Simulation summary

YRhC2 (Amm2, orthorhombic) was studied in MACE-MPA-0 (machine-learned potential), where its K0 equals 158 GPa.
HfCdGa2 (P4/mmm, tetragonal) was studied in PET-OMat-S (machine-learned potential), where its K0 equals 92 GPa.
Within DFT-PBEsol, Ga2Al2As3Sb (Fmm2) is found to have a K0 of 65 GPa.
Rb4CdP2 (R-3m) was studied in DFT-HSE06, where its K0 equals 15 GPa.
Within MACE-MPA-0 (machine-learned potential), RbCaSbI6 (P312, trigonal) is found to have a K0 of 8 GPa.
Within MACE-MPA-0 (machine-learned potential), Li2AcAlTe3S (Cm, monoclinic) is found to have a K0 of 33 GPa.
Within Stillinger-Weber (force field), Cd2Hg3S3Se2 (Imm2, orthorhombic) is found to have a K0 of 60 GPa.
Within PET-OMAD-S (machine-learned potential), MgZn3STe3 (Pmm2) is found to have a K0 of 48 GPa.